DFT results

compound, symmetry, case, theory, result
PtCu2, No. 139, -, DFT-PBEsol, density of states N(E) averaged over approximately E_F ± 0.2 eV 0.369 states/eV per atom; mean carrier speed at the Fermi energy 7.881 10⁵ m/s
WCoAl2, P4/mmm, -, vdW-DF-C09, density of states N(E) averaged over approximately E_F ± 0.2 eV 0.533 states/eV per atom; mean carrier speed at the Fermi energy 4.112 10⁵ m/s
CoPt3GeSi3, Pm, at 2 GPa, DFT-PBE, density of states N(E) averaged over approximately E_F ± 0.2 eV 0.298 states/eV per atom
VS2, R-3m, -, LDA (VWN), density of states N(E) averaged over approximately E_F ± 0.2 eV 0.721 states/eV per atom; mean carrier speed at the Fermi energy 3.143 10⁵ m/s